Task: estimate the r2SCAN ΔSCF on r2SCAN+rVV10 geometries result for a C atom (bonded to 3 H and N; one of 6 alike) of intact adsorbed SiH(NMe2)3 on clean TiN(100) surface (coverage 0.86 per nm²) (remark: not checked against measurements).
Answer: initial-state part of the C 1s shift (relative to C bonded to 3 H and N in gaseous SiH(NMe2)3, after adding the adsorbate-free surface's work function) 0.28 eV

Q: What does r2SCAN ΔSCF on r2SCAN+rVV10 geometries give for a C atom (bonded to 3 H and C) of intact adsorbed BuOH on Ru(0001), with a quarter layer of O in hcp hollows (2×2) (coverage 0.99 per nm²) (remark: not checked against measurements)?
A: The initial-state part of the C 1s shift (relative to C bonded to 3 H and C in gaseous BuOH, after adding the adsorbate-free surface's work function) is 0.82 eV.

Q: What does r2SCAN ΔSCF on r2SCAN+rVV10 geometries give for a C atom (bonded to 3 H and C) of intact adsorbed MeCHO on bare Cu(111) (coverage 1.14 per nm²) (remark: not checked against measurements)?
A: The initial-state part of the C 1s shift (relative to C bonded to 3 H and C in gaseous MeCHO, after adding the adsorbate-free surface's work function) is 1.42 eV.

Task: estimate the r2SCAN ΔSCF on r2SCAN+rVV10 geometries result for a C atom (in C5H7O; bonded to H and 2 C) of reacted acetylacetone (enol) (split into C5H7O (on Si) and OH (on Si)) on clean (100) surface of silicon with p(2×2) ordering of buckled dimers (coverage 0.85 per nm²) (remark: not checked against measurements; other products may be lower).
Answer: initial-state part of the C 1s shift (relative to C bonded to H and 2 C in gaseous Hacac) 2.05 eV

Task: estimate the r2SCAN ΔSCF on r2SCAN+rVV10 geometries result for a C atom (bonded to 3 H and C; one of 2 alike) of intact adsorbed iPrOH on bare Mo(110) surface (coverage 0.89 per nm²) (remark: not checked against measurements).
Answer: initial-state part of the C 1s shift (relative to C bonded to 3 H and C in gaseous iPrOH, after adding the adsorbate-free surface's work function) 1.59 eV

Task: estimate the r2SCAN ΔSCF on r2SCAN+rVV10 geometries result for a C atom (in C5H7O2; bonded to O and 2 C; one of 2 alike) of reacted acetylacetone (enol) (split into C5H7O2 (on Hf) and H (on O)) on hydroxylated monoclinic HfO2(-111), with 2.3 terminal OH and 2.3 bridging OH per nm² (coverage 0.76 per nm²) (remark: not checked against measurements; other products may be lower).
Answer: initial-state part of the C 1s shift (relative to C bonded to O and 2 C in gaseous Hacac, 1.31, 1.38 and 1.49 Å from its heavy neighbours) 0.73 eV

Q: What does r2SCAN ΔSCF give for C on Al's site next to interstitial H in alpha-Al2O3 (space group R-3c) (charge +2, atom: C with 3 O at 1.29 Å, part of the defect) (remark: such values missed their lab check)?
A: The initial-state C 1s binding-energy shift with respect to the C_Al defect with charge +1 is 0.22 eV.

Q: What does PBEsol ΔSCF on HSE06 geometries give for a C atom (bonded to 3 Si at 1.79 to 1.80 Å; 2.0 Å from the defect's centre; 5.9 Å into the 4H-SiC from the interface at the C face (000-1) of 4H-SiC) at a Si vacancy (charge -2; spin moment 2 μB; 3.9 Å into the 4H-SiC from the interface at the C face (000-1) of 4H-SiC) in a stack of 4H-SiC/SiO2 heterostructure formed on the polar faces (model no. 4) (remark: atoms' shifts narrowly missed their lab check; one small model of the interface)?
A: The initial-state term of ΔEB(C 1s) relative to the same atom in the defect-free model is -1.86 eV and the final-state component of the C 1s CLS vs. the same atom in the defect-free cell is -0.52 eV.